DFT results

AlN (wurtzite), B content 4.17% of cation sites, (0001) film, ε_xx = ε_yy = +1%, single SQS cell (Al46B2N48) by r2SCAN (remark: not checked against measurements) => stiffened longitudinal acoustic velocity along c 11.04 km/s
wurtzite AlN with Lu on 33.3% of the cation sites, (0001) film at -1% biaxial strain, one quasi-random Al32Lu16N48 cell by PBEsol (remark: not checked against measurements) => stiffened longitudinal acoustic velocity along c 6.50 km/s
wurtzite AlN with Mg on 8.33% of the cation sites and Si on 8.33% of the cation sites, (0001) film at 0% biaxial strain, one quasi-random Al40Mg4Si4N48 cell by PBEsol (remark: not checked against measurements) => stiffened longitudinal acoustic velocity along c 10.59 km/s
GaN (wurtzite), Lu content 8.33% of cation sites, zero stress, one Ga44Lu4N48 special quasirandom structure (SQS) by HSE06 (remark: not checked against measurements) => stiffened longitudinal acoustic velocity along c 7.33 km/s